When an O atom (bonded to 2 Ga and 1 Zn; 2.91 Å from the defect) at an O vacancy (charge +2; the missing O was bonded to 1 In, 1 Ga and 2 Zn; nearest metals Zn at 1.9 Å, Ga at 2.4 Å, Zn at 2.5 Å, In at 2.6 Å and Ga at 3.4 Å) in amorphous-phase InGaZnO4 is calculated with r²SCAN (remark: not checked against measurements; a learned potential made the glass; includes a lasting rearrangement of the glass; without the cell's charged background, about 0.2 eV higher per unit of positive charge; with the core hole its sign may differ), the O 1s binding energy shift without final-state effects, relative to the O average in the defect-free film is 0.09 eV and the initial-state O 1s core-level binding energy shift relative to the same atom in the defect-free structure is 0.07 eV.